First-principles data

Compound, Symmetry, Case, Functional, Remark, Result
NiAs-type RhTe, -, -, DFT (PBEsol), not checked against measurements, "areal ballistic conductance for transport normal to the (0001) plane 0.934 ×10¹⁵ S/m²; areal ballistic conductance for transport normal to the (10-10) plane 0.707 ×10¹⁵ S/m²; areal ballistic conductance for transport normal to the (11-20) plane 0.722 ×10¹⁵ S/m²; areal ballistic conductance for transport normal to the (10-11) plane 0.754 ×10¹⁵ S/m²; ballistic conductance per area, mean over all planes 0.768 ×10¹⁵ S/m²"
"Si(100)-(2×1), with one H on each dimer atom", -, "reacted GaMe3 (split into C2H6Ga (on Si) and CH3 (on Si)), coverage 0.85 per nm²", r2SCAN on r2SCAN+rVV10 geometries, other products may be lower, change in the vacuum energy level from the adsorbate-free to the adsorbate-covered surface -0.37 eV
Sc at the fcc Cu Σ5 (310)[001] symmetric tilt GB, -, one segregated atom for every 0.81 nm² of boundary, r2SCAN meta-GGA, not checked against measurements, "surface segregation energy from a substitutional site in bulk Cu, solute left at its as-cleaved site (negative if bound) -0.63 eV"
a-SiO2 surface with an areal OH density of 4.1 × 10¹⁴ cm⁻², -, "reaction O-H* + WF6 → O-WF5* + HF (first ligand exchange), A_cell = 1.45 nm²", transition-state theory on r2SCAN+rVV10, this method missed its lab check on barriers; one patch of a glass that a learned potential made; the products lie above the transition state, log10 of the rate constant (s⁻¹) for reaction from the adsorbed state at 300 °C 7.0; log10 of the rate constant (s⁻¹) for reaction from the adsorbed state at 400 °C 7.7
interstitial H in amorphous InGaZnO4, -, 168-atom sample no. 7, HSE06 (relaxed in HSE06), a learned potential made the glass; not checked against measurements; the RPA puts such levels lower in energy, "(+1/-1) transition level below the conduction band minimum (most stable site for each charge state, hydride only for charge -1) -0.81 eV; CTL (+1/-1) depth from the CBM, most stable site at each charge -0.47 eV"
non-crystalline In–Ga–Zn oxide with [In]:[Ga]:[Zn] = 1:3:6, -, "H atom (of a hydroxyl; nearest O at 1.028 and 1.52 Å; its O has Zn at 2.04 Å (which has 5 O), Zn at 2.09 Å (4 O), In at 2.15 Å (6 O)) at interstitial H (charge +1; as a hydroxyl; nearest metals Zn at 2.5 Å, Zn at 2.7 Å, In at 2.7 Å, Zn at 2.7 Å and Ga at 2.8 Å)", r2SCAN meta-GGA, "such values missed their lab check, which had only other elements; a learned potential made the glass; includes a lasting rearrangement of the glass", ²H quadrupolar coupling constant (C_Q) 0.138 MHz; electric field gradient asymmetry parameter 0.08
electron-impact fragmentation of TiHF gas into the cation TiF⁺ and the atomic anion H⁻, -, -, r2SCAN-D4//ωB97X-D3(BJ), not checked against measurements, thermochemical onset at 0 K 9.20 eV
TiSi, Pnma, "N_i, N2 partial pressure of 1 bar, provided no compound precipitates", r2SCAN+rVV10 on rescaled r2SCAN geometries, not checked against measurements, log10 of the equilibrium concentration of dissolved N in atoms per host atom at 100 °C -9.9; log10 of the equilibrium concentration of dissolved N in atoms per host atom at 400 °C -7.4; log10 of the equilibrium concentration of dissolved N in atoms per host atom at 800 °C -6.2
cassiterite (SnO2), -, "Fe_i, defect charge +3, spin moment 5 μB, concentration 1·10²⁰ cm⁻³, neglecting scattering by free electrons and holes", HSE06 (partly with r2SCAN force constants) + T-matrix and Boltzmann transport, the same calculation in r2SCAN missed its lab check on dopants that give free carriers; the defect's scattering is probably a little low; leaves out scattering by the defect's spin or reorientation, 300 K lattice thermal conductivity k⊥c 22.2 W/mK; lattice thermal conductivity along the c axis at 300 K 35.8 W/mK
gas-phase dissociative electron attachment e⁻ + Mo(NtBu)(NMe2) → Mo(NMe2)⁻ + NtBu, -, -, PBE0-D3(BJ)//ωB97X-D3(BJ), not checked against measurements, thermochemical onset at 0 K 4.15 eV
Ge, Fd-3m, "interstitial Pd at the coherent twin boundary on (111), charge 0, relative to its lowest site in the bulk", HSE06 on r2SCAN geometries (VASP), not checked against measurements; the reference site may not be converged, "E_seg (1.4 Å from the fault midplane, coordinated by 6 Ge) -0.088 eV"
SiH2F2 adsorbed on Si-terminated CoSi2(111), -, -, rev-vdW-DF2, this method missed its lab check, "Ead (negative = bound) -0.22 eV; ΔE_form with HF, SiH4 and H2 gases as the energy reference -2.69 eV"